DFT results

r2SCAN+rVV10 run on RaSbO₂At (No. 63) finished: me* = 0.74 m0
r2SCAN+rVV10 run on GePSe (No. 52) finished: me* = 0.88 m0
r2SCAN+U run on Mn₈O₁₃F₃ (No. 6) finished: me* = 3.40 m0
r2SCAN+U run on Mn₂ZnTl₃F₉ (No. 164) finished: me* = 0.50 m0
r2SCAN+rVV10 run on C₁₇H₁₂O₃S (No. 4) finished: me* = 4.00 m0
r²SCAN run on SnGaF₅ (No. 71) finished: me* = 0.65 m0
r²SCAN run on LiHP₂O₆ (No. 15) finished: me* = 0.58 m0
r²SCAN run on Ti₂ON₂ (No. 1) finished: me* = 0.91 m0